Computed values

1. oxygen interstitial in a-InGaZnO$_4$, at a site where it rests at charge 0 as a peroxide ion, with O bonded to Ga at 1.94 Å, Ga at 2.32 Å, and O bonded to Ga at 1.89 Å, Zn at 2.27 Å, Zn at 2.36 Å: HISS (remark: a learned potential made the glass; not checked against measurements, and a related check on crystals missed; one site in one model) transition level ε(-2/0) measured down from the CBM 1.52 eV, transition level ε(-2/0) measured from the VBM 1.97 eV